Calculated properties

With r2SCAN, we obtain for Pm$_{29}$CdN$_{29}$S (C2/m, no. 12) a crystallographic density D$_x$ of 7.86 g/cc and an energy relative to competing phases of 29 meV atom⁻¹.

With r2SCAN, we obtain for Ni$_5$Nb$_3$O$_{12}$ (R3, no. 146) a shear elastic modulus of 72 GPa and a Young modulus of 191 GPa.